First-principles data

## Y3LaO6 [Ia-3, cubic]
DD-r²SCANH with spin-orbit coupling results
calculated band gap Eg: 6.5 eV

## V3NbRh4O16 [P1, triclinic]
r²SCAN+U results
calculated band gap Eg: 0.5 eV

## Cd2GaSbS2 [Cmc21]
r²SCAN+rVV10 results
calculated band gap Eg: 0.5 eV

## PF3 [P63mc]
HSE06 results
calculated band gap Eg: 7.3 eV